Simulation summary

compound & symmetry & case & method & remark & isotropic hyperfine coupling constant of ¹⁷⁷Hf [MHz] & dipolar ¹⁷⁷Hf hyperfine coupling constant T (A∥ = a$_{iso}$ + 2T) [MHz] \\
\hline
monoclinic HfO$_2$ & P2$_1$/c & lanthanum substitutional on hafnium, charge 0, spin 1/2, about C1 symmetry, nucleus: Hf with 7 O at 2.02 to 2.29 Å, 3.89 Å from the atom with the most spin & HSE06 hybrid DFT & the isotropic part lacks core polarization & 3.53 & 3.16 \\